DFT results

Within SevenNet-0+D3(BJ) (machine-learned potential), orthorhombic ordered Ga$_{0.8}$Al$_{0.2}$As$_{0.4}$Sb$_{0.6}$ (Imm2, No. 44) is found to have a formation energy of -0.18 eV per atom.

trigonal Zr$_2$PdAu$_3$Al$_2$ (P3m1, No. 156) was studied in PBEsol, where its formation energy equals -0.68 eV per atom.

Within mBEEF, tetragonal ZrNbGe (P4/nmm, No. 129) is found to have a formation energy of -0.75 eV per atom.

rhombohedral Al$_2$CF$_2$ (R-3m, No. 166) was studied in rev-vdW-DF2, where its formation energy equals -1.81 eV per atom.